Calculated properties

| Crystal | Symmetry | Method | Mean atomic volume [Å^3/atom] |
|---|---|---|---|
| PbBe(OH)4 | P21 | r2SCAN+rVV10 | 8.9 |
| monoclinic K3Lu3Pt2S10 | Cm, no. 8 | r2SCAN+rVV10 | 25.0 |